r2SCAN gives a dilute solid solution of scandium in Ta [#229] a heat of solution of scandium on the tantalum sublattice of 0.93 eV, an enthalpy of solution of Sc substituting for Ta at the solubility limit of 0.93 eV and a ΔV per Sc-for-Ta substitution of 3.7 Å³.